mercury lead sulfide (HgPbS) (No. 156)
functional: rev-vdW-DF2
mean atomic volume: 29.8 Å^3/atom

Hf2PtNi (Amm2)
functional: r²SCAN
mean atomic volume: 17.5 Å^3/atom

AuCuIn4 (P4/mmm)
functional: BEEF-vdW
mean atomic volume: 24.4 Å^3/atom

CaCuSn intermetallic (No. 129)
functional: r²SCAN+rVV10
mean atomic volume: 22.9 Å^3/atom